Task: estimate the ωB97X-D3(BJ) result for the reactant complex of the gas-phase protolysis SiH(N(CH3)2)3 + HCl → SiCl(N(CH3)2)3 + H2 (singlet).
Answer: hydrogen–hydrogen distance for the bond formed by the reaction 2.97 Å and H–H Mayer bond order (bond formed in the reaction) 0.00

Q: What does ωB97X-D3(BJ) give for the gas-phase TS connecting SiH3N(CH3)2 + CH3SH with SiH2(N(CH3)2)(SCH3) + H2 by protolysis (singlet pathway)?
A: The length of the forming H–H bond is 0.95 Å and the Mayer BO (H-H, forming) is 0.44.